Calculations on orthorhombic Sc-Cu-Ag-Ga compound Sc4CuAgGa6 (space group #42) with AM05 (remark: doubtful: it includes the strain energy of another functional's geometry) yield a ΔE_mix vs. Pmm2 Sc2CuGa3 and Pmm2 Sc2AgGa3 of 3.468 meV atom⁻¹.